Simulation summary

| Compound | System | Theory | Remark | Shortest Hf–O bond length [Å] | Longest Hf-O bond distance [Å] | Length of the Hf-S bond to the adsorbed species [Å] |
|---|---|---|---|---|---|---|
| a-HfO2 (6.7 OH/nm²) | surface Hf atom (bonded to 6 O, and to S of the adsorbate; 3.3 Å below the adsorbate-free surface's top heavy atom) beside intact adsorbed BuSH, coverage 0.84 per nm² | r2SCAN+rVV10 | one small patch, and a learned potential made the glass | 1.99 | 2.26 | 2.99 |